* manganese cobalt iron nitride (MnCo2FeN) (P4/mmm, No. 123): DFT-PBEsol computed band gap 0.00 eV
* cesium yttrium selenide (CsYSe2) (R3m, No. 160), using the CsScSe2 cell parameters: SCAN computed band gap 2.06 eV
* AlIn5P4As2 (P3m1, No. 156): DFT-HSE06 computed band gap 1.25 eV
* BeCd2Te3 (P3m1), on the lattice of BeZn2Te3: evGW@r2SCAN computed band gap 2.55 eV